First-principles data

According to HSE06+BSE, YTaO$_{4}$ (yttrium tantalate) (Pnc2) (on the lattice of ScTaO4) has an exciton binding energy (lowest direct state) of 0.556 eV and a n at 589 nm including e–h interaction of 2.218.
At the HSE06+BSE level, AlBN2 (Pmn21) (-1% biaxial strain in the (001) plane) shows an exciton binding energy (lowest direct state) of 0.372 eV and a n at 589 nm including e–h interaction of 2.190.